First-principles data

[r²SCAN] δ-SnAu: energy of the top of the occupied d states = -3.71 eV